DFT results

compound & symmetry & system & theory & remark & result & experiment \\
\hline
BaAlF$_5$ & P2$_1$ & - & r²SCAN & - & ρ 4.64 g/cm³; formation energy with respect to competing phases -2 meV per atom; cohesive energy 5.50 eV per atom & BaAlF5 (α, orthorhombic, P212121): density = 4.53 g/cm³ (powder) \\
NaHf4P5 & I4/m & (310) surface & r²SCAN & - & work function Φ 3.6 eV & - \\
ThRu$_2$Si$_2$(001) & I4/mmm & - & r²SCAN & - & specific surface energy 1.6 J m-2 & - \\
KSnCl3 & Cmc21 & - & the Bethe-Salpeter equation (on r2SCAN's bands) & - & BSE-calculated electron–hole binding energy of the lowest-lying spin-singlet exciton 0.617 eV; splitting between the lowest singlet and the lowest bright exciton 0.000 meV; total oscillator strength of the lowest bright exciton 0.10 per nm³; f$_{osc}$ (first bright exciton, optimal polarization) 0.3 per nm³; exciton singlet–triplet splitting 775.7 meV & - \\
ZnPoO$_3$ & P4mm & - & r2SCAN+D4 & - & magnetic moment per atom 0.0 μB/atom & - \\
BaTeI & C2/m & (201) surface & rev-vdW-DF2 & - & specific surface energy 0.3 J m-2 & - \\
CdAs$_2$H$_6$I$_2$ & C2/m & - & r2SCAN+rVV10 & - & cell volume per atom 20 Å³ per atom & - \\
La$_2$Ni$_2$As & Cmcm & - & r2SCAN+rVV10 & - & magnetic moment per atom 0.0 μB/atom & - \\
Li$_2$Ca$_2$O$_3$ & R$\bar{3}$m & - & r²SCAN & - & magnetic moment per atom 0.0 μB/atom & - \\
H in W–20 ppm Hf at 270 °C & - & - & PBE with harmonic solubility and trapping & - & log₁₀[K$_S$,app/(mol m⁻³ Pa^−½)] -9.54 & - \\
4H-SiC crystal grown in hydrogen (10^−1 bar, 2200 °C, anion share 1) with Al incorporated at 10^20.45 cm⁻³ & - & - & r2SCAN & hydrogen from H2 or its compound with the anion, whichever gives it the lower chemical potential & base-10 logarithm of the hole concentration per cm³ 20.45; acceptor ionisation energy 0.160 eV; log₁₀(solubility/cm⁻³) 20.65; thermodynamic supersaturation -0.203 eV & - \\
crystal of GaSe grown at anion share 1 and a temperature of 900 °C, with beryllium doping of 10^17.8 per cm³ & - & - & r2SCAN & in holes, at the solubility limit & common logarithm of the doping limit per cubic centimetre 17.31 & - \\
InAlS$_3$ & Cmc2$_1$ & - & r2SCAN+rVV10 & - & theoretical bandgap energy 2.5 eV & - \\
La2Pt2InGe2Sb & Immm & - & r²SCAN & - & ρ 9.48 g/cm³; formation energy with respect to competing phases 71 meV per atom; cohesive energy 4.99 eV per atom; density of states at the Fermi energy 0.29 per eV per atom & - \\
TiN-gated GaN with a 9-monolayer nitride barrier (layer sequence 7×Al, 2×Ga) and In in channel monolayer 3 at strain ε = −1% & - & - & LDA & planes in order from the GaN & 2DEG sheet density 12.3 10¹²/cm²; average potential barrier height 2.02 eV; smallest buckling of any nitride plane 0.57 angstrom; depth of the confined electron gas 5.58 angstrom; subband level spacing ΔE$_{sub}$ 1.05 eV & - \\
LaCu$_4$Al & Cmmm & - & BEEF-vdW & - & magnetic moment per atom 0.0 μB/atom & - \\